First-principles data

With DD-PBE0 on HSE06 geometries, we obtain for the Be_Si-S_C complex in 4H-CSi (4H polytype, charge +1, spin 1/2, on the hexagonal site of Si and the quasi-cubic site of C, about C1 symmetry, nucleus: Si with 4 C at 1.87 to 1.89 Å, 1.87 Å from the atom with the most spin, the higher in isotropic coupling's size of 2 such) (remark: the isotropic part lacks core polarization) a ²⁹Si isotropic hyperfine coupling constant of 21.8 MHz and an A_dip(²⁹Si) (A∥ = A_iso + 2A_dip) of -0.78 MHz.

Calculations on the Ga_Si-Pt_Si complex in Si (charge 0, spin 1/2, about Cs symmetry, nucleus: Si with 4 Si at 2.35 to 2.36 Å, 5.88 Å from the atom with the most spin, mean of 2 alike) with DD-PBE0 on HSE06 geometries (remark: the isotropic part lacks core polarization) yield a ²⁹Si isotropic hyperfine coupling constant of -20.1 MHz and an A_dip(²⁹Si) (A∥ = A_iso + 2A_dip) of -3.88 MHz.